DFT results

crystal; system; functional; remark; C_Q (e²qQ/h) of ⁷¹Ga [MHz]; asymmetry parameter η of the electric field gradient tensor
amorphous InGaZnO4 of low density (5.24 g/cm³); "Ga atom (with a share of the trapped electrons; neighbours O at 1.86, 1.89 and 1.90 Å; nearest metal In at 2.64 Å; 4.2 Å from the defect) at interstitial H (charge -1; as a hydroxyl; nearest metals Zn at 2.5 Å, Ga at 2.5 Å, In at 2.6 Å, In at 2.7 Å and Zn at 3.0 Å)"; r2SCAN meta-GGA; "such values missed their lab check; a learned potential made the glass; metals trap two of the electrons, and in HSE06 such forms are almost never as stable as charge +1; includes a lasting rearrangement of the glass"; 14.2; 0.74